Compound & Symmetry & Method & net magnetization [μ_B/atom] \\
\hline
LiRu₂O₄ & Fd3̄m & r²SCAN & 0.4 \\